Nb2SiSTe (space group P3m1) by HSE06+D3(BJ) => calculated bandgap energy 0.00 eV
Be2Hg3SSe4 (space group R3m) by BEEF-vdW => cell volume per atom 24.7 A^3/atom
NpNi2Ge2 (space group P4/mmm), +1.5% uniaxial strain along [001] by r2SCAN => magnetic moment 0.06 μB/atom
Cu4P3S4 (space group P-1) by PBEsol => cell volume per atom 17.7 A^3/atom
Pt2Cu3Al5 (space group P4/mmm), +3.6% uniaxial strain along [110] by HSE12s => electronic density of states near the Fermi level (within about 0.2 eV) 0.214 states/eV per atom
Pb2MgHgS4 (space group Pmm2) by r2SCAN => cell volume per atom 23.2 A^3/atom
HfZrSn2S8 (space group C2/m), +1.2% biaxial strain in the (001) plane by r2SCAN (remark: doubtful) => hole effective mass (harmonic mean over directions) 0.486 m0
Sc2RePt3Si4 (space group P-4m2), on the lattice of Y2RePt3Si4 by PBEsol => electronic density of states near the Fermi level (within about 0.2 eV) 0.434 states/eV per atom
Ag12CuIn3 (space group P4/mmm) by AM05 => calculated bandgap energy 0.00 eV
titanium disulfide (space group C2/m) by HSE06 => calculated lowest direct bandgap 1.339 eV
ScOs2Ge2 (space group I4/mmm) by r2SCAN => lowest Γ-point phonon frequency excluding acoustic modes (imaginary reported as negative) 82.53 cm^-1
3R-molybdenum diselenide (space group R3m), -1% uniaxial strain along [0001] by HSE06+D3 => calculated lowest direct bandgap 2.027 eV, hole effective mass (harmonic mean over directions) 0.844 m0; vs measured: MoSe2 (phase not stated): hole mass 0.67 m_e (monolayer, spin-resolved, lighter of two spin-split valence bands); unstrained MoSe2 (2H, P63/mmc): smallest direct gap 1.6 eV
Y2Co4Si3P (space group P4mm) by PBEsol => magnetic moment 0.07 μB/atom
SbPTe3 (space group C2/m), on the lattice of SbAsTe3 by rev-vdW-DF2 (remark: doubtful: the gap is so narrow that the bands may be crossed or inverted) => calculated lowest direct bandgap 0.101 eV
PbGe13Si2 (space group P3m1) by PBEsol => ΔH_f 0.07 eV per atom
HfO3 (space group Cmcm) by r2SCAN+D3(BJ) (remark: doubtful) => hole effective mass (harmonic mean over directions) 3.363 m0
SnH8 (space group I-4m2), at 1 GPa by mTASK => m_e* 0.54 m0
Pb2Sn4Se5Te (space group P3m1) by PET-OMAD-S (machine-learned potential) => cell volume per atom 27.8 A^3/atom
TaW4Cr4 (space group I4/mmm), -1% biaxial strain in the (001) plane by HSE06 => calculated bandgap energy 0.00 eV
SrTlO6I (space group P312), -3% uniaxial strain along [1-100], other dimensions held by SOGGA11 => total energy per atom referenced to zero strain 7.987 meV per atom, uniaxial normal stress (compression negative) -4.415 GPa
Cs2Cu2ZrTe4 (space group C222), -2.25% biaxial strain in the (001) plane by revM11 => calculated lowest direct bandgap 6.796 eV
HfV2N3 (space group P2_1/m), on the lattice of HfTi2N3 by HSE06 => electronic density of states near the Fermi level (within about 0.4 eV) 0.159 states/eV per atom
Na2Ba2UO2S4 (space group P-1), +1.5% biaxial strain in the (001) plane by PBEsol => lowest Γ-point phonon frequency excluding acoustic modes (imaginary reported as negative) 71.83 cm^-1, average high-frequency dielectric constant 5.205, static refractive index n(0) averaged over directions 2.281
MoPtPdCu (space group F-43m) by HSE06 => ΔH_f 0.07 eV per atom
LuZnF5 (space group C2/c) by PET-OMat-S (machine-learned potential) (remark: without LO-TO splitting) => highest Γ-point phonon frequency 543 cm^-1
In2TiN3 (space group Cmmm) by r2SCAN+SOC => cell volume per atom 11.8 A^3/atom
PdCu4Ag (space group F-43m) by RPA@r2SCAN => ΔH_f -0.01 eV per atom
Ba3Ag2P4 (space group C2/m) by HISS => calculated bandgap energy 0.00 eV
UPdSb2 (space group P4/nmm) by r2SCAN => electronic density of states near the Fermi level (within about 0.4 eV) 1.151 states/eV per atom, maximum site-projected spin moment 2.309 μB
sulfur (space group I4/mmm), at 1 GPa by HSE06+D3(BJ) => lowest Γ-point phonon frequency excluding acoustic modes (imaginary reported as negative) 206.2 cm^-1
MgAu2Ga (space group Fm-3m), +2.4% biaxial strain in the (001) plane, other dimensions held by PBEsol (remark: doubtful) => total energy per atom referenced to zero strain 10.84 meV per atom
rock-salt tantalum carbide (space group Fm-3m), +1.6% biaxial strain in the (001) plane by MACE-MPA-0 (machine-learned potential) => total energy per atom referenced to zero strain 14.01 meV per atom, mean in-plane normal stress in the tension-positive convention 12.12 GPa